Simulation summary

Calculations on the LaCl3⁺ + NH3 + 2e⁻ channel in electron ionization of gas-phase LaCl3(NH3) with r²SCAN-D4//ωB97X-D3(BJ) (remark: not checked against measurements) yield a reaction threshold energy from thermochemistry at 0 K of 11.07 eV.